tetragonal MgBi<sub>2</sub> [I4/mmm] / r2SCAN+rVV10 / unsigned quadrupole coupling constant (QCC) of Bi 307 MHz / highest Bi NQR frequency 51.2 MHz
monoclinic Ga<sub>2</sub>Te<sub>2</sub>IBr [Cm] / r2SCAN+rVV10 / average QTAIM charge of Ga 0.86 e / average QTAIM charge of Te -0.40 e / average QTAIM charge of I -0.39 e / average QTAIM charge of Br -0.52 e
Bi4As2Se3 [P-3m1] / r2SCAN+rVV10 / occupied As 4p band centre relative to the VBM -2.34 eV / number of 4p electrons per selenium atom in filled states 4.5 / occupied Se 4p band centre relative to the VBM -2.57 eV
garnet-type Ca<sub>3</sub>Zn<sub>3</sub>Te<sub>2</sub>O<sub>12</sub> / DFT-r2SCAN / computed bandgap energy 3.03 eV
tetragonal Sc<sub>5</sub>Ru<sub>4</sub>Cd [P4/mmm] / DFT-r2SCAN / average QTAIM charge of Sc 1.47 e / average QTAIM charge of Ru -1.62 e / average QTAIM charge of Cd -0.89 e
cubic Ca<sub>3</sub>Fe<sub>2</sub>Si<sub>3</sub>O<sub>12</sub> [Ia-3d] / r2SCAN + SOC / m<sub>orb</sub>(Fe) for M ∥ a 0.011 μB
triclinic C<sub>18</sub>H<sub>14</sub>F<sub>2</sub>N<sub>2</sub>Si [P-1] / DFT-r2SCAN / r²SCAN bandgap excluding SOC 2.25 eV
orthorhombic In<sub>3</sub>Se [Cmmm] / r2SCAN+rVV10 / intraband plasma frequency 5.57 eV / root mean square (RMS) electron velocity on the Fermi surface 9.27 ×10⁵ m/s / figure of merit ρ<sub>0λ</sub> 15.4 ×10⁻¹⁶ Ω m² / minimum plasma frequency 5.27 eV / ħω_p (max) 5.96 eV / ρλ product along the best axis 13.2 ×10⁻¹⁶ Ω m²
tetragonal BiUTe [P4/nmm] / r2SCAN+rVV10 / modulus of rigidity 35.8 GPa / modulus of elasticity 89.9 GPa / Poisson's ratio σ 0.26 / calculated density 10.4 g/cm3 / hydrostatic bulk modulus 60.7 GPa / universal anisotropy factor A<sub>U</sub> 0.86
triclinic C<sub>8</sub>H<sub>19</sub>N<sub>2</sub>O<sub>2</sub>PS<sub>2</sub> [P-1] / r2SCAN+rVV10 / average QTAIM charge of C 0.24 e / average QTAIM charge of H 0.08 e / average QTAIM charge of P 3.34 e / average QTAIM charge of O -1.37 e / average QTAIM charge of N -1.45 e / average QTAIM charge of S -0.57 e
Ni3As [I-4] / DFT-r2SCAN / ε<sub>2</sub> at 0.5 eV excluding the intraband (Drude) term 81 / ε<sub>2</sub> at 0.75 eV excluding the intraband (Drude) term 48 / ε<sub>2</sub> at 1 eV excluding the intraband (Drude) term 39 / ε<sub>2</sub> at 1.25 eV excluding the intraband (Drude) term 32 / ε<sub>2</sub> at 1.5 eV excluding the intraband (Drude) term 27 / ε<sub>2</sub> at 2 eV excluding the intraband (Drude) term 19
tetragonal FeNi<sub>6</sub>Cu [P4/mmm] / DFT-r2SCAN / average QTAIM charge of Fe 0.53 e / average QTAIM charge of Ni -0.09 e / average QTAIM charge of Cu 0.03 e
Na4NdPu3S8 [R-3m] / r2SCAN shifted to the HSE06 gap (remark: 4f levels left out) / computed optical absorption onset relative to E<sub>g</sub> 0.01 eV / lowest photon energy with direct absorption coefficient α<sub>dir</sub> ≥ 10 μm⁻¹ 2.78 eV / absorption coefficient at 589 nm from direct transitions 0.00 per μm / maximum theoretical PV efficiency for a 0.5-micrometer-thick absorber (direct absorption only) 15.3 %
La5CoSn2 [Pbam] / DFT-r2SCAN / density of electronic states at ε<sub>F</sub> 0.45 per eV per atom
Fr2AgCl7 [I4/mmm] / DFT-HSE06 / computed bandgap energy 1.72 eV
triclinic C<sub>4</sub>H<sub>7</sub>ONICl [P-1] / r2SCAN+rVV10 / EFG V<sub>zz</sub> (Cl) 28.7 ×10²¹ V/m² / EFG asymmetry (Cl) 0.01 / unsigned quadrupole coupling constant (QCC) of Cl 56.7 MHz / highest Cl NQR frequency 28.3 MHz
orthorhombic ScSnF<sub>5</sub> [Immm] / DFT-r2SCAN / energy separation between the two highest valence bands 2.87 eV
rhombohedral TiF [R-3m] / r2SCAN+U+rVV10 / reflectance at a wavelength of 450 nm 41 % / reflectance at a wavelength of 550 nm 37 % / reflectance at a wavelength of 633 nm 41 % / reflectance at a wavelength of 650 nm 40 %
tetragonal MgPt<sub>9</sub>Sn<sub>2</sub> [P4/mmm] / DFT-r2SCAN / first-neighbor distance r(Mg–Pt) 2.78 Å / first-neighbor distance r(Pt–Pt) 2.78 Å / first-neighbor distance r(Pt–Sn) 2.82 Å
monoclinic C<sub>15</sub>H<sub>10</sub>F<sub>5</sub>NO [Cc] / r2SCAN+rVV10 / EFG V<sub>zz</sub> (O) -14.9 ×10²¹ V/m² / EFG asymmetry (O) 0.30 / unsigned quadrupole coupling constant (QCC) of O 9.23 MHz / highest O NQR frequency 2.72 MHz / EFG V<sub>zz</sub> (N) -7.08 ×10²¹ V/m² / EFG asymmetry (N) 0.30
K2Ni3S4 [Fmmm] / r2SCAN shifted to the HSE06 gap / refractive index for 589 nm light polarised parallel to the a-axis 2.72 / index of refraction along b at a wavelength of 589 nm 2.71 / n<sub>c</sub>(589 nm) 2.62
tetragonal Sc<sub>4</sub>CoIn<sub>3</sub> [P4/mmm] / DFT-r2SCAN / mean Sc Bader volume 12.9 Å^3 / mean Co Bader volume 22.7 Å^3 / mean In Bader volume 30.5 Å^3
rhombohedral K<sub>5</sub>CuAs<sub>2</sub> [R-3m] / r2SCAN+rVV10 shifted to the HSE06 gap / refractive index for 589 nm light polarised normal to the c axis 2.65 / n<sub>c</sub>(589 nm) 3.40
orthorhombic La<sub>5</sub>IrSb<sub>2</sub> [Pnma], Mössbauer signal from 121Sb nuclei / r2SCAN+rVV10 / δ(Sb) relative to InSb 1.44 mm/s / electric quadrupole interaction parameter eQV_zz for antimony 2.31 mm/s / EFG V<sub>zz</sub> (Sb) -5.28 ×10²¹ V/m² / EFG asymmetry (Sb) 0.11